Calculations on W on the Al site (W_Al) in rhombohedral LaAlO3 (space group No. 167) (chemical potentials referenced to the elemental phases) with HSE06 (remark: a hybrid suits this metal reservoir poorly; not checked against measurements) yield a formation energy with Fermi level at valence band top (charge -1) of 11.44 eV.